Calculated properties

## IGZO (InGaZnO4) (P2/m, monoclinic), vacancy–hydrogen defect pair (v_O–H_i), Ga and Zn ordered in rows, charge +1, on the O site with 2 Ga at 1.88 to 2.15 Å and 2 Zn at 1.97 Å, atom: Ga with 1 H at 1.77 Å and 4 O at 1.89 to 2.09 Å, 1.8 Å from the defect
r2SCAN ΔSCF results
remark: such values missed their lab check, which had only other elements
ΔEB(Ga 2p) relative to the perfect crystal: 0.58 eV
Ga 2p BE shift due to initial-state effects, relative to the perfect lattice: 0.80 eV
core-hole screening component of the gallium 2p XPS chemical shift vs. the defect-free crystal: -0.22 eV

## tetragonal (P42/nmc) HfO2:Sc with Sc at a cation-site fraction of 6.25% and compensating V_O at an O-site fraction of 1.56%, epitaxial constraint: polar phase (111), biaxial strain 0%, orientation of lowest energy for this phase, 1 SQS, Hf30Sc2O63
r2SCAN+rVV10 results
remark: the tetragonal cell is distorted, and is tetragonal only on average
average effective coordination number of Sc: 5.9
average first-shell bond length of Sc: 2.130 Å
average effective coordination number of Hf: 6.6
average first-shell bond length of Hf: 2.134 Å
average effective coordination number of O: 3.4
average first-shell bond length of O: 2.136 Å